Computed values

Calculations on ZnO (P63mc) with Zr on 2.78% of the Zn sites (1.2×10²¹ cm⁻³) (periodic array of neutral dopants, at the undoped r2SCAN lattice, no spin-orbit coupling) with TASK on r2SCAN geometries (remark: not checked against measurements) yield a mean position above Ev of the Zr d level in the conduction band of 4.62 eV, a Zr d-band minimum in the conduction band (relative to EV) of 4.52 eV, an upper edge of the Zr d level in the conduction band relative to the VBM of 4.72 eV, an electron filling of the zirconium d level resonant with the conduction band of 0.0 % and a proportion of the zirconium d level in the conduction band residing on zirconium of 75 %.